First-principles data

Task: estimate the HSE06 result for anti-PbO-type CoSe.
Answer: conduction-band effective mass along the lightest axis 1.2 m_0, maximum electron effective mass m*e,max over all directions 4.4 m_0, electron DOS effective mass 2.8 m_0, effective density of states for electrons at T = 300 K 1.2e+20 per cm³, mh* 0.25 m_0 and hole effective mass along the lightest direction 0.22 m_0

Task: estimate the HSE06 result for Sr2CuMnO3S [P4/nmm].
Answer: conduction-band effective mass along the lightest axis 0.28 m_0, electron DOS effective mass 0.79 m_0, effective density of states for electrons at T = 300 K 1.8e+19 per cm³, mh* 1.2 m_0, hole effective mass along the lightest direction 0.80 m_0 and density-of-states mass md* for holes 2.9 m_0

Q: What does HSE06 give for Nb9MoO25 [C2]?
A: The conduction-band effective mass along the lightest axis is 0.44 m_0, the maximum electron effective mass m*e,max over all directions is 1.4 m_0, the electron DOS effective mass is 0.58 m_0, the effective density of states for electrons at T = 300 K is 1.1e+19 per cm³, the mh* is 13 m_0 and the hole effective mass along the lightest direction is 6.0 m_0.

Task: estimate the HSE06 result for NiRh2Se4 [C2/m].
Answer: conduction-band effective mass along the lightest axis 0.18 m_0, maximum electron effective mass m*e,max over all directions 1.2 m_0, electron DOS effective mass 0.46 m_0, effective density of states for electrons at T = 300 K 7.8e+18 per cm³, mh* 0.76 m_0 and hole effective mass along the lightest direction 0.39 m_0

Q: What does HSE06 give for CuScZrS4 [Imma]?
A: The conduction-band effective mass along the lightest axis is 0.24 m_0, the maximum electron effective mass m*e,max over all directions is 0.36 m_0, the electron DOS effective mass is 0.29 m_0, the effective density of states for electrons at T = 300 K is 3.9e+18 per cm³, the mh* is 0.66 m_0 and the hole effective mass along the lightest direction is 0.53 m_0.

Q: What does HSE06 with spin–orbit coupling give for BiSiTe3 [R-3]?
A: The conduction-band effective mass along the lightest axis is 0.10 m_0, the maximum electron effective mass m*e,max over all directions is 0.68 m_0, the electron DOS effective mass is 0.16 m_0, the effective density of states for electrons at T = 300 K is 1.6e+18 per cm³, the mh* is 0.36 m_0 and the hole effective mass along the lightest direction is 0.31 m_0.

Task: estimate the HSE06 result for Ti5S8 [C2/m].
Answer: conduction-band effective mass along the lightest axis 0.49 m_0, maximum electron effective mass m*e,max over all directions 3.9 m_0, electron DOS effective mass 1.4 m_0, effective density of states for electrons at T = 300 K 4e+19 per cm³, mh* 0.58 m_0 and hole effective mass along the lightest direction 0.42 m_0

Task: estimate the HSE06 with spin–orbit coupling result for Ba3RuO7 [P4/mbm].
Answer: conduction-band effective mass along the lightest axis 1.6 m_0, maximum electron effective mass m*e,max over all directions 3.4 m_0, electron DOS effective mass 1.9 m_0, effective density of states for electrons at T = 300 K 6.5e+19 per cm³, mh* 1.7 m_0 and hole effective mass along the lightest direction 1.5 m_0